Simulation summary

1. Y2NiMnO6 (space group C2/m): r2SCAN+U mean Ni spin magnetic moment including the spin polarization it induces 2 Bohr magnetons, mean Mn spin magnetic moment including the spin polarization it induces 3 Bohr magnetons
2. MgIrCuZn (space group F4̄3m): r²SCAN imaginary part of the interband dielectric function at 3 eV 7.9, imaginary part of the interband dielectric function at 5 eV 5.9